DFT results

(0001)-oriented wurtzite Al₀.₆₇Sc₀.₃₃N between short-circuited titanium-terminated TiN(111) electrodes, 8 cation planes thick, ordered alloy with zigzag chains of the rarer cation, at +1% biaxial strain, rock-salt TiN strained to fit the film, abrupt single-domain model by TASK on r2SCAN+rVV10 geometries (remark: not checked against measurements) => out-of-plane E-field in the film (negative if depolarizing) 6.6 MV/cm
PH₃ adsorbed on H-terminated 4H-SiC(0001), with one H on each top Si atom, intact molecule, surface coverage 1.02 nm^-2 by r2SCAN+rVV10 => Q_Bader(adsorbate), net 0.00 e, ΔE_vac on adsorption 0.01 eV
a-In–Ga–Zn–O with cation ratio In:Ga:Zn = 3:1:2, O atom (bonded to 2 In and 1 Ga at 1.95 to 2.10 Å), defect-free quenched configuration #1 by LAK on r2SCAN geometries (remark: such values missed their lab check; a learned potential made the glass) => C_Q (e²qQ/h) of ¹⁷O 4.42 MHz
NiAl (Pm-3m), free-standing 0.74 nm thick (111) film, 9 atomic layers, both faces Al-terminated, with 7.1 H atoms/nm² adsorbed in an ordered layer on the top face, 300 K, current along [10-1] by r2SCAN (remark: not checked against measurements) => Sharvin conductance per unit width with E_F shifted by -0.2 eV 7.54 G₀/nm, Sharvin conductance per unit width with E_F shifted by -0.1 eV 6.67 G₀/nm, Sharvin conductance per unit width with E_F shifted by +0.1 eV 7.16 G₀/nm, Sharvin conductance per unit width with E_F shifted by +0.2 eV 7.19 G₀/nm